monoclinic strontium protactinium nitride Sr4PaN4 (C2/m) was studied in r2SCAN+rVV10 shifted to the HSE06 gap, where its calculated onset above band gap equals 0.05 eV, its onset of direct absorption at 10 per μm equals 1.47 eV, its direct absorption at 589 nm equals 7.9 per μm and its efficiency of an ideal solar cell 0.5 μm thick by direct absorption equals 30.2 %.
Holes in cubic hafnium rhodium boride HfRh3B (Pm-3m) was studied in HSE06 with spin–orbit coupling, where its Seebeck coefficient at 900 K (doping 1e+18 per cm³) equals -33 μV/K, its Seebeck coefficient at 900 K (doping 1e+19 per cm³) equals -23 μV/K, its Seebeck coefficient at 900 K (doping 1e+20 per cm³) equals 77 μV/K and its Seebeck coefficient at 900 K (doping 1e+21 per cm³) equals 166 μV/K.